Computed values

r²SCAN+rVV10 run on amorphous Si56H34C10 (2.097 g/cm3) (remark: a learned potential made the glass; the alloy has partly unmixed) finished: harmonic cV at 500 K = 1.06 J/(g K), harmonic cV at 600 K = 1.12 J/(g K)